Calculated properties

FeSO4F (C2/c, No. 15), Sn atom occupying a Fe lattice site, 1 out of 4 by r2SCAN (remark: not the ground state) -> total spin magnetic moment of the cell 14 μB, maximum atom-resolved spin moment 3.994 μB
NbWS2Se2 (P3m1, No. 156), As atom occupying a Se lattice site (site 3 of 4), 1 out of 16 by r2SCAN (remark: doubtful: the cells may differ in a second way, such as a distortion that only some of them made, so their differences needn't come from the stated change) -> D(E) averaged from about 0.4 eV below to about 0.4 eV above EF 0.366 states/eV per atom
Mg2Y3CrS8 (R-3m, No. 166), neutral missing S atom (next to 1 Mg and 3 Y), 28-site supercell by HSEsol -> computed widest DOS gap near the Fermi level EF 1.131 eV, total spin magnetic moment of the cell 6 μB, maximum atom-resolved spin moment 3.075 μB
Fe2Ti3O8 (C2/m) by r2SCAN -> enthalpy of formation -2.71 eV per atom
MnS2 (Pm, No. 6), neutral missing S atom (site 2 of 4), 24-site supercell by PBEsol+DMFT -> largest lasting magnetic moment of any d shell in the paramagnetic regime 2.924 μB, instantaneous d-shell moment (maximum over sites) 3.231 μB
Mo2Ir3Co3 (P-6m2, No. 187), Rh atom occupying a Co lattice site, 1 out of 9 by PBEsol -> D(E) averaged from about 0.4 eV below to about 0.4 eV above EF 0.794 states/eV per atom, spin polarisation in the vicinity of the Fermi level 3.49 %, total spin magnetic moment of the cell 4.157 μB, maximum atom-resolved spin moment 0.645 μB
Mg5MnPt6 (001) (Immm, No. 71), 12.4 Å thick film by HSE06 -> maximum atom-resolved spin moment 4.356 μB
Ca8PN4 (001) (F-43m, No. 216), 15.7 Å thick film by PET-OMat-S (machine-learned potential) -> specific surface energy 0.34 J m⁻²
CsRhSe2 (R3m), neutral Se vacancy (site 1 of 2), 28-atom cell by DD-r2SCANH -> computed widest DOS gap near the Fermi level EF 0.906 eV, computed energy separation between the highest filled and lowest empty states 0.906 eV
Ti3AlC2 (P63/mmc), Au substituting for Al, 1 in 8 by r2SCAN+rVV10 -> substitution energy 0.27 eV
VWAs8 (C2) by HSE06 (remark: doubtful: it includes the strain energy of another functional's geometry) -> E_mix (ref. WAs4 and VAs4, both C2/c) -5.339 meV/atom
Sr5CaZn4 (P4/mmm), (110) surface, 10.9 Å film by HSE06 (remark: doubtful: it includes the strain energy of another functional's geometry) -> specific surface energy 0.51 J m⁻²
PtPd2Au (11-20) (C2/m, No. 12), 5.6 Å thick film by r2SCAN -> D(E) averaged from about 0.2 eV below to about 0.2 eV above EF 1.503 states/eV per atom
Ru3Co4Ag (P1, No. 1) by PBEsol -> total magnetic moment per atom 0.77 μB/atom
matlockite-type BaFI (P4/nmm), (100) surface, 11.5 Å film by AM05 -> specific surface energy 0.34 J m⁻²
Zr10Si7 (P-31m, No. 162), neutral missing Zr atom (site 1 of 3), supercell of 34 atoms, under silicon-rich conditions by PBEsol -> formation energy E_f 1.96 eV